First-principles data

According to r²SCAN on r²SCAN+rVV10 geometries, 2H-MoSe2 (P63/mmc) with Tc on 4.17% of the Mo sites (6.7×10²⁰ cm⁻³) (bulk layered crystal, periodic array of neutral dopants, at the undoped r2SCAN+rVV10 lattice, site symmetry mm2, no spin-orbit coupling) (remark: not checked against measurements; another form is close in energy, and other methods may prefer it; one dopant per cell can't show mixed charge states) has a number of free carriers per dopant in the host's bands of 0.00.
According to LAK on r²SCAN geometries, the F-43m GaAs host with antimony incorporated at 3.12% of the arsenic lattice positions (6.9×10²⁰ cm⁻³) (non-SOC calculation, ordered array of neutral impurities, host at its undoped r2SCAN lattice constants) (remark: not checked against measurements) has a number of free carriers per dopant in the host's bands of 0.00.
At the LAK on r²SCAN geometries level, C2/m β-Ga2O3 with 1.67% La substitution on the Ga sublattice (6.3×10²⁰ dopants/cm³) (neutral impurity under periodic boundary conditions, site surrounded by 6 O, cell held at the undoped r2SCAN lattice, without spin-orbit coupling) (remark: not checked against measurements) shows a number of free carriers per dopant in the host's bands of 0.00.
At the r2SCAN level, titanium-doped Si3Ge (P-4m2) containing 7.5×10²⁰ cm⁻³ of substitutional Ti_Ge (6.25% of that sublattice) (ordered-alloy model without spin-orbit coupling, periodic arrangement of neutral dopant atoms, undoped bulk r2SCAN cell dimensions) (remark: not checked against measurements) shows a number of free carriers per dopant in the host's bands of 0.00.